r2SCAN predicts that Cu self-diffusion along the Σ27 (115)[1-10] symmetric tilt grain boundary in fcc Cu (remark: this method missed its lab check) has a Cu vacancy migration energy along [1-10] of 0.36 eV, a Cu vacancy migration energy along [55-2] of 0.67 eV and a Cu self-interstitial E$_m$ ∥ [1-10] of 0.33 eV.
PBEsol gives Cu self-diffusion along the coincidence interface of Cu(001) with TiN(001) (13:9 lattice match, 33.7° rotation, strains of 1.5% and 1.5% in TiN) (remark: the same calculation in r2SCAN missed its lab check; an idealized interface) a Cu vacancy migration energy along [110] of 0.48 eV, a Cu vacancy migration energy along [-110] of 0.48 eV, a Cu self-interstitial E$_m$ ∥ [110] of 0.67 eV and a Cu self-interstitial E$_m$ ∥ [-110] of 0.67 eV.